Calculated properties

PBEsol gives rubidium potassium sodium antimonide (Rb4KNaSb2) in No. 187 a V/N of 43 A^3/atom.
r2SCAN predicts that molybdenum tungsten boride (MoWB4) in No. 166 (R-3m site ordering, fraction of unlike pairs = 14%) has a V/N of 9 A^3/atom.